Calculated properties

## Fe2P-type Pd₂Ge
GGA-PBEsol results
bulk modulus B0: 181 GPa

## BaBiBS₄ [#12]
r²SCAN results
ΔHf: -1.12 eV per atom

## SnHgZn₂S₄ [#121]
TASK results
harmonic average of the effective mass of holes over crystal directions: 1.409 m0

## Mg₂SnTe₄ [#121]
SevenNet-l3i5+D3(BJ) (machine-learned potential) results
remark: doubtful: it relaxed to a cell whose proportions differ from the given one's by over 8%
wavenumber of the lowest-lying optical phonon at the Brillouin zone centre (negative if imaginary): 50.59 cm-1

## Sn₃SeTe₂ [#139]
GGA-PBEsol results
reflectivity R(λ = 589 nm): 71.72 %
RI at 589 nm: 3.568
Im(ñ) at 589 nm: 5.440
RI at 193 nm: 1.181
Im(ñ) at 193 nm: 2.003

## Pb₆GeSi₅ [#156]
PET-MAD-S 1.6 (machine-learned potential) results
bulk modulus B0: 46 GPa

## Chevrel-phase Mo₃S₄, uniaxial [1-100] strain of -2.25%
GGA-PBEsol results
total energy per atom referenced to zero strain: 2.435 meV atom⁻¹
axial stress under uniaxial loading (tensile positive): -1.731 GPa

## D019 WIr₃, -0.8% equibiaxial strain in (11-20)
GGA-PBEsol results
density of electronic states g(E) within roughly 0.2 eV on either side of the Fermi level: 0.516 states/eV per atom
total energy per atom referenced to zero strain: 4.617 meV atom⁻¹
mean in-plane normal stress in the tension-positive convention: -6.545 GPa